DFT results

orthorhombic TaNb₂Cr₂Mo [No. 65], -2.4% (010) biaxial strain; r²SCAN; longest distance from Ta to its first shell of neighbours: 3.094 Å; strain normal to the (010) plane: 2.409 %
monoclinic Nb₂Ta [No. 12], +1.5% [100] uniaxial strain; r²SCAN; longest distance from Ta to its first shell of neighbours: 2.896 Å